DFT results

Compound; Space group; Theory; Remark; Result
Cs2H4Sr; I4/mmm, tetragonal; r2SCAN+rVV10; -; "density 3.32 g/cm³; energy above competing phases 23 meV/atom; cohesive energy 2.28 eV/atom"
CeRh; Cmcm, orthorhombic; r2SCAN; the magnetic order is undecided; net moment 0.00 μB per atom
lithium alanate; P2_1/c, monoclinic; r2SCAN; -; computed band gap 4.18 eV
CScTc3; Pm-3m, cubic; r2SCAN+rVV10; -; "largest atomic moment 0.51 μB; magnetisation 0.39 T; size of the spin polarisation at Fermi level 13 %; lead of parallel spins over the best other order 27 meV per magnetic atom"